r2SCAN meta-GGA gives AgRhCo (Pmm2) a net spin moment of 1.0 μ_B/atom.